Calculated properties

Crystal  Space group  System  Functional  Result
zinc gold indium telluride Zn₂AuInTe₄  No. 82  -  r²SCAN+rVV10  cell volume per atom 30.4 Å3/atom
magnesium zinc sulfide Mg₂ZnS₃  No. 36  -  r²SCAN  cell volume per atom 21.6 Å3/atom
AlBO₃  No. 182  temperature: 300, grain: 20  r²SCAN  r2SCAN Boltzmann-transport lattice thermal conductivity κl along the best-conducting direction at 300 K 31.04 W m-1 K-1; isotropic average of the lattice thermal conductivity tensor at 300 K without isotopic disorder (phonon Boltzmann equation, r2SCAN meta-GGA) 30.52 W m-1 K-1; four-phonon scattering fraction for heat-carrying modes at 300 K from the Boltzmann transport equation with r2SCAN 3.2 %; thermal-conductivity-weighted median phonon mean free path at 300 K from r2SCAN BTE calculations 34.4 nm; κ_lat along the a axis at 300 K from the phonon Boltzmann equation in r2SCAN 29.65 W m-1 K-1; b-axis lattice thermal conductivity at 300 K from the Boltzmann transport equation with r2SCAN 29.65 W m-1 K-1
MgIn2O4  Imma  -  a photodiode's simulation (drift-diffusion, with HSE06's gap and AMSET on r²SCAN's bands)  PD bandwidth 19.46 GHz; bandwidth-efficiency product (BEP) 19.46 GHz; saturation current density J_sat 1878.8 A/cm²; QE (λ = 266 nm) 100 %
LiSc(CN2)2  C2/m  -  HSE  ε∞ 3.83; frequency of the softest optical mode at the Brillouin-zone center 153 cm^-1; highest optical phonon frequency for q → 0 including the nonanalytic term 2306 cm^-1
C₁₄H₂₄  No. 12  -  HSE06+D3  ΔEf -0.12 eV atom⁻¹
AlHfTe3  R-3  (0001) surface  r²SCAN+rVV10  ionisation energy 5.13 eV
barium oxide Ba₇O₆  No. 139  -  optB86b-vdW  ρ_calc 5.91 g/cm^3; formation energy ΔEcp relative to the most competing phases 34 meV atom⁻¹; DOS at EF 0.30 per eV per atom
SbAs₂Se₂  No. 166  -  vdW-DF-cx  total magnetic moment per atom 0.00 Bohr magnetons per atom
CuBO₂  No. 122  temperature: 300, grain: 20  r²SCAN+U  κL along c at 300 K (r2SCAN+U, phonon BTE) 8.92 W m-1 K-1
Cs4Ti3SiB4O16  I-42m  -  r²SCAN, static, by perturbation theory  largest zero-frequency second-harmonic coefficient d for co-polarized fields 4.95 pm/V; static powder d_eff 3.62 pm/V
TlTiS2  P63/mmc  start: r²SCAN  G0W0@r²SCAN  G0W0 quasiparticle lifetime of electrons 2 eV above the Fermi level 2.0 fs; inelastic mean free path of electrons at 2 eV from one-shot GW 0.8 nm; G0W0 hole lifetime at 2 eV 9.0 fs; inelastic mean free path (IMFP) of 2 eV holes from G₀W₀ 3.7 nm; inelastic mean free path of electrons at 5 eV from one-shot GW 0.8 nm